ilmenite BiNaO<sub>3</sub> was studied in r2SCAN+rVV10, where its net magnetic moment μ equals 0.0 μB per atom. Hf3P2 (Pnma) was studied in r2SCAN, where its net magnetic moment μ equals 0.0 μB per atom. Fe<sub>4</sub>MgLiP<sub>4</sub> (Cmmm) was studied in PBE, where its net magnetic moment μ equals 0.0 μB per atom. Rh<sub>2</sub>SrP<sub>2</sub> (I4/mmm) was studied in r2SCAN, where its net magnetic moment μ equals 0.0 μB per atom. Within r2SCAN, Cs2SnF6 (P-3m1) is found to have a net magnetic moment μ of 0.0 μB per atom. Within r2SCAN, AlGa<sub>2</sub>I<sub>5</sub> (P2<sub>1</sub>/c) is found to have a net magnetic moment μ of 0.0 μB per atom. Within vdW-DF-cx, BaHF (P-62m) is found to have a net magnetic moment μ of 0.0 μB per atom. NaTaTe2 (P63/mmc) was studied in r2SCAN+rVV10, where its net magnetic moment μ equals 0.0 μB per atom.